DFT results

PBEsol+D3(BJ) predicts that GeSi2N4 (Cc) (remark: doubtful) has a hole mass (harmonic mean over directions) of 1.341 m_e.
GGA-PBE predicts that 2H-tungsten(IV) telluride has a hole mass (harmonic mean over directions) of 0.475 m_e.
GGA-PBEsol predicts that Al3P2As (P3m1) has a hole mass (harmonic mean over directions) of 0.299 m_e.
revPBE predicts that HfWO5 (I4mm) (remark: doubtful) has a hole mass (harmonic mean over directions) of 1.656 m_e.
GGA-PBE gives ScInGa2O6 (Cm) ((001) biaxial strain, ε = +2%) (remark: doubtful) a hole mass (harmonic mean over directions) of 4.342 m_e.
PBE+D3(BJ) gives W2MoS5Se (Cm) (+1% [010] uniaxial strain) a hole mass (harmonic mean over directions) of 0.663 m_e, an energy relative to the unstrained cell of 1.136 meV/atom and a uniaxial stress, positive in tension of 2.124 GPa.
optB88-vdW gives Ca2PH (P-6m2) (at 6 GPa) a hole mass (harmonic mean over directions) of 1.094 m_e.
RPBE gives α-trisilicon tetranitride a hole mass (harmonic mean over directions) of 1.421 m_e.
GFN1-xTB (tight binding) predicts that ordered MoS1.5Se0.5 (P3m1) (-2% [0001] uniaxial strain) (remark: doubtful: it relaxed to a cell whose proportions differ from the given one's by over 8%) has a hole mass (harmonic mean over directions) of 1.083 m_e, an energy relative to the unstrained cell of 2.018 meV/atom and a uniaxial stress, positive in tension of -1.852 GPa.
GGA-PBE predicts that CSi2O6 (C222) (remark: doubtful) has a hole mass (harmonic mean over directions) of 2.507 m_e.
r²SCAN gives Y4AsO4Cl (P2/m) ([010] axis strained by +1%, remaining dimensions unchanged) (remark: doubtful) a hole mass (harmonic mean over directions) of 0.756 m_e.
rSCAN predicts that LaTi2TaO8 (I-4m2) has a hole mass (harmonic mean over directions) of 1.347 m_e.